Simulation summary

tetragonal cerium copper silicide CeCu2Si2 [I4/mmm], (100) facet, 6.0 Å thin film; DFT (LDA); workfunction 4.20 eV
tetragonal Ta-Co-Al compound TaCo4Al5 [P4/mmm], (101) facet, 5.6 Å thin film; vdW-DF; workfunction 3.90 eV
vanadium sulfide V3S2, 2D sheet; DFT-PBEsol; workfunction 4.34 eV
Hf2NbAg [P4/mmm], (110) surface, 9.5 Å film; DFT-r2SCAN; workfunction 4.19 eV
tetragonal Co-Cu-Al compound Co2CuAl3 [P4/mmm], (101) facet, 13.4 Å thin film; DFT-r2SCAN (remark: doubtful: the cells may be in different spin or electronic states, so their differences needn't come from the stated change); workfunction 4.11 eV
Fe-Pt compound Fe2Pt, (001) slab, around 11 angstroms thick, outermost iron swapped out for nickel; DFT-r2SCAN; workfunction 4.68 eV
tetragonal Sc-Pd-Cu compound Sc2PdCu2 [I4/mmm], (100) facet, 9.9 Å thin film; DFT-HSE06; workfunction 3.71 eV
tetragonal Ti-V-Pd compound Ti4VPd3 [P4/mmm], (110) facet, 4.1 Å thin film; DFT (LDA); workfunction 3.86 eV
rhombohedral silver tin selenide Ag4Sn2Se5 [R-3m], (10-11) facet, 3.6 Å thin film; SCAN+rVV10; workfunction 5.55 eV
tetragonal Ag-Cu compound AgCu [P4/nmm], (100) facet, 8.5 Å thin film; vdW-DF-C09; workfunction 4.22 eV
cubic Eu-Pd compound EuPd3 [Pm-3m], (111) facet, 4.7 Å thin film; DFT-r2SCAN; workfunction 3.62 eV
Fe-Ni compound Fe4Ni5, (100) slab, approximately 11 Å thick, {110} in cubic notation, with manganese replacing the outermost iron; HISS (remark: doubtful: the cells may be in different spin or electronic states, so their differences needn't come from the stated change); workfunction 3.87 eV
L12 CrPt3, (111) facet, 8.9 Å thin film; DFT-r2SCAN (remark: doubtful); workfunction 5.19 eV
orthorhombic Fe-Pd-Cu compound FePd5Cu6 [Immm], (001) facet, 5.7 Å thin film; GAM; workfunction 4.61 eV
triclinic TeSeF [P-1], 2D sheet, number of layers: 3; rVV10; workfunction 5.61 eV
Mg2RhAu [P4/mmm], (110) surface, 13.7 Å film; DFT-r2SCAN; workfunction 4.35 eV
CrB-type niobium monoboride, (100) facet, 8.2 Å thin film; DFT-PBEsol; workfunction 4.05 eV [lab value: NbB (Cmcm): work function = 3.61 eV (298 K)]
cubic Mo-Pd compound MoPd12 [Im-3], (001) facet, 11.0 Å thin film; DFT-r2SCAN; workfunction 4.92 eV
hexagonal Hf-Co-Zn compound Hf3Co2Zn3 [P-62m], (10-10) facet, 17.4 Å thin film; DFT-r2SCAN; workfunction 3.90 eV
trigonal magnesium lanthanum nickel arsenide MgLaNi2As2 [P-3m1], (11-20) facet, 8.2 Å thin film; r2SCAN+rVV10; workfunction 3.84 eV
orthorhombic Ti-Mo compound Ti3Mo [Imma], (110) facet, 4.5 Å thin film; optB88-vdW; workfunction 3.99 eV
tetragonal Ru-Ni-Al compound Ru2NiAl3 [P4/mmm], (110) facet, 8.4 Å thin film; DFT-PBEsol; workfunction 4.90 eV
trigonal Ag-Au-Pd-Sn compound AgAuPdSn [P3m1], (11-20) facet, 4.6 Å thin film; DFT-PBEsol; workfunction 4.70 eV
orthorhombic Mo-Ag compound Mo6Ag [Fmmm], (010) facet, 4.4 Å thin film; DFT-r2SCAN; workfunction 4.39 eV